Simulation summary

Q: What does r2SCAN give for hexagonal Zr$_3$Be$_4$Se (space group P$\bar{6}$m2, No. 187)?
A: The magnetic moment is 0.0 μB per atom.

Task: estimate the HSE06 result for orthorhombic Rb$_2$HgGe (space group Cmcm, No. 63).
Answer: calculated band gap 0.5 eV

Task: estimate the r2SCAN+D4 result for monoclinic Bi$_2$Ge$_4$Se$_7$ (space group Cm, No. 8).
Answer: formation energy -0.3 eV per atom

Q: What does r2SCAN give for orthorhombic Ta$_4$WRu (space group Cmmm, No. 65)?
A: The density is 16.61 g/cm³, the energy above competing phases is -19 meV/atom, the cohesive energy is 7.96 eV/atom and the states at Fermi level is 0.37 per eV per atom.

Q: What does HSE06, intrinsic part, bands filled at 300 K give for rhombohedral LiCu$_3$Bi$_8$Te$_2$ (space group R3m, No. 160)?
A: The spin Hall conductivity in HSE06 is 296 ħ/e S/cm and the spin Hall conductivity in HSE06 with the spin along its own flow is 528 ħ/e S/cm.

Q: What does HSE06 give for triclinic Rb$_2$BaPdV$_2$O$_8$ (space group P$\bar{1}$, No. 2)?
A: The calculated least direct gap is 3.65 eV and the calculated band gap with spin-orbit coupling is 3.46 eV.

Task: estimate the r2SCAN+rVV10 with the gap of HSE06, with independent particles result for orthorhombic RuSbAs (space group Pmn2$_1$, No. 31).
Answer: film's extinction coefficient k at 365 nm 2.29 and film's refractive index n at 365 nm 4.92

Task: estimate the r2SCAN+rVV10 result for tetragonal BeCdSn$_2$As$_4$ (space group I$\bar{4}$2m, No. 121).
Answer: lattice thermal conductivity along a at 300 K by the Boltzmann equation in r2SCAN 14.93 W/(m K), lattice thermal conductivity along b at 300 K by the Boltzmann equation in r2SCAN 14.93 W/(m K), lattice thermal conductivity along c at 300 K by the Boltzmann equation in r2SCAN 11.55 W/(m K), free path beyond which half of the heat is carried at 300 K by the Boltzmann equation in r2SCAN 214.5 nm, mean lattice thermal conductivity with one isotope of each element at 300 K by the Boltzmann equation in r2SCAN 14.35 W/(m K) and share of the heat-carrying phonons' scattering that is by four-phonon collisions at 300 K by the Boltzmann equation in r2SCAN 13.0 %

Q: What does r2SCAN give for Ba3Bi3TaO12 (space group R-3m)?
A: The formation energy is -2.1 eV per atom.

Task: estimate the r2SCAN result for SrCaTa3NbSi8O28 (space group P1).
Answer: density 4.04 g/cm³, energy above competing phases 51 meV/atom and cohesive energy 6.67 eV/atom

Task: estimate the G0W0@r2SCAN result for cubic PbBi$_3$ (space group Im$\bar{3}$m, No. 229).
Answer: lifetime of electrons at 2 eV by G0W0 10.7 fs, inelastic mean free path of electrons at 2 eV by G0W0 16.8 nm, inelastic mean free path of electrons at 5 eV by G0W0 2.8 nm, lifetime of holes at 2 eV by G0W0 5.3 fs and inelastic mean free path of holes at 2 eV by G0W0 5.7 nm

Task: estimate the r2SCAN result for the (210) face of cubic Cs$_2$HgPdF$_6$ (space group Fm$\bar{3}$m, No. 225).
Answer: ionization energy 5.0 eV

Q: What does r2SCAN give for orthorhombic scandium aluminate (ScAlO$_3$) (space group Pnma, No. 62)?
A: The volume is 11 Å³ per atom.

Task: estimate the r2SCAN+U result for monoclinic CdMnAlF$_7$ (space group P2$_1$/m, No. 11).
Answer: calculated band gap 3.5 eV

Task: estimate the Boltzmann equation in r2SCAN+U result for tetragonal Sr$_3$CaMn$_2$O$_8$ (space group P4mm, No. 99).
Answer: share of the lattice thermal conductivity that is tunnelling between modes at 300 K by the Boltzmann equation in r2SCAN+U 12.28 % and mean width of the phonons, as a share of their frequency, at 300 K by the Boltzmann equation in r2SCAN+U 5.00 %

Task: estimate the HSE06+D3 result for tetragonal AuAlTe$_2$ (space group I$\bar{4}$2d, No. 122).
Answer: calculated least direct gap 1.40 eV, calculated band gap with spin-orbit coupling 1.22 eV, density 6.97 g/cm³ and energy above competing phases 25 meV/atom

Q: What does phonons at Γ and the response to a field (r2SCAN+rVV10) give for monoclinic Sn$_3$TeSe$_2$ (space group P2$_1$/c, No. 14) (temperature: 600, bands: hse06, carriers: electrons, doping: 19)?
A: The static permittivity, as AMSET was given it is 32.2 and the polar phonon's effective energy is 19 meV.

Q: What does r2SCAN's bands fitted to HSE06's (with spin-orbit coupling) give for Cs2Te (space group Pnma) (temperature: 600, bands: hse06, doping: 21)?
A: The band gap of the bands used, in HSE06 with spin-orbit coupling, negative for an overlap is 2.51 eV.

In the lab, ZrSi2 (Cmcm) shows a work function of 3.95 eV.
Q: What does r2SCAN give for the (111) surface of ZrSi2 (space group P42/nmc)?
A: The work function is 4.1 eV.

Q: What does r2SCAN give for monoclinic BAsSe$_3$ (space group C2/m, No. 12)?
A: The electronic permittivity by r2SCAN is 9.52.

Task: estimate the PBEsol, for the best-conducting or the mean polarisation result for orthorhombic La$_2$Nb$_3$O$_9$ (space group Imma, No. 74) (wavelength: 633, thickness: 10).
Answer: energy of the lowest plasmon for the best-conducting or the mean polarisation 2.27 eV

Task: estimate the r2SCAN result for hexagonal TaBeB (space group P6$_3$/mmc, No. 194).
Answer: phonon-limited resistivity at 300 K along the best direction in r2SCAN 9.40 μΩ cm, ratio of the highest to the lowest resistivity by direction in r2SCAN 1.08, phonon-limited resistivity at 77 K by Ziman's formula in r2SCAN 1.01 μΩ cm, rise of the phonon-limited resistivity with temperature at 300 K in r2SCAN 0.460 % per K, Drude lifetime of the electrons at 300 K in r2SCAN 58.1 fs and plasma energy in r2SCAN 2.92 eV

Task: estimate the isotropic Eliashberg theory in r2SCAN result for cubic ScZr$_3$N$_4$ (space group Pm$\bar{3}$m, No. 221).
Answer: superconducting temperature by isotropic Eliashberg theory in r2SCAN, with any correction for spin-orbit coupling 5.6 K

Q: What does r2SCAN with the gap of HSE06, with independent particles give for orthorhombic silica (SiO$_2$) (space group Ibam, No. 72)?
A: The highest principal long-wave refractive index is 1.51 and the energy of the single oscillator that stands for its dispersion is 15.3 eV.

Q: What does PBEsol give for orthorhombic CrHf$_2$Ge$_2$TaN$_8$ (space group P222$_1$, No. 17)?
A: The volume is 11 Å³ per atom.

Task: estimate the HSE06 with spin-orbit coupling where it matters, at 300 K result for tetragonal LiGa$_3$Sb$_2$S$_2$ (space group P$\bar{4}$m2, No. 115) (carriers: holes).
Answer: density-of-states mass of the holes in HSE06 0.33 mₑ

Q: What does HSE06 give for delafossite copper gallium oxide (temperature: 300)?
A: The lattice thermal conductivity along c at 300 K by the Boltzmann equation in HSE06 is 44.54 W/(m K) and the rise in the lattice thermal conductivity in HSE06 at 300 K with one isotope of each element is 1.7 %.

Task: estimate the r2SCAN result for cubic MgZr$_3$ (space group Pm$\bar{3}$m, No. 221).
Answer: shear modulus 42 GPa and Young's modulus 107 GPa

Measurements on TaON (phase not stated) find a band gap of 2.4 eV (n-type).
Task: estimate the HSE06 result for monoclinic tantalum oxynitride (TaON) (space group P2$_1$/c, No. 14).
Answer: calculated band gap 2.2 eV

Task: estimate the HSE06 result for Ca2ZnAs2 (space group Cmc21).
Answer: calculated band gap 1.6 eV

Q: What does revTPSS give for orthorhombic IrGe (space group Pnma, No. 62)?
A: The density is 14.40 g/cm³ and the states at Fermi level is 0.53 per eV per atom.

Q: What does r2SCAN give for trigonal TaMnCo$_4$ (space group P3m1, No. 156)?
A: The formation energy is -0.1 eV per atom.